First-principles data

With r²SCAN+rVV10, we obtain for TiF₄ precursor or reactant on a fluorinated α-Al₂O₃(0001) surface with 15.3 bridging fluorine atoms per nm² (coverage 0.73 per nm², intact) a shortest nonbonded distance from adsorbate Ti to surface F of 2.95 Å and a largest change in Ti-F bond length on adsorption of 0.006 Å.